an intermetallic Y6Rh5Pd(010) slab in Cmmm (film thickness 7.2 Å) was studied in PET-OMat-S (machine-learned potential), where its E_surf equals 1.18 J/m^2.

an intermetallic Mo2CoNi(100) slab in I4/mmm (film thickness 5.5 Å) was studied in LDA (remark: doubtful: it includes the strain energy of another functional's geometry), where its E_surf equals 3.26 J/m^2.